amorphous 33.3Ta2O5·66.7TiO2
functional: r2SCAN+rVV10
remark: a learned potential made the glass
mass per unit volume: 6.184 g/cc
tensile modulus: 102.956 GPa
average coordination number of the cations: 5.667
mean bond distance: 1.950 Å
formation energy relative to the pure elements: -3.142 eV/atom

amorphous Y40Al35Si25 oxide
functional: a learned potential
density (d): 3.767 g/cc
atomic number density ρ_0: 76.307 atoms/nm³
average coordination number of the cations: 5.142

amorphous 79SiO2·21SrO
functional: r2SCAN+rVV10
remark: a learned potential made the glass
mass per unit volume: 2.726 g/cc
tensile modulus: 57.040 GPa
average coordination number of the cations: 4.526
mean bond distance: 1.916 Å
formation energy relative to the pure elements: -3.061 eV/atom

a-Ge15Si14Sb9Se37.8S24.2
functional: a learned potential
density (d): 3.510 g/cc
atomic number density ρ_0: 33.338 atoms/nm³
⟨r⟩: 2.688